Calculated properties

[r2SCAN+rVV10] tetragonal ZrAl3(001) with a tetragonal ZrSiS(001) overlayer: ideal work of separation = 1.27 J/m2, shortest nearest-neighbor distance across the interface = 2.51 Å, contact potential difference = 0.64 eV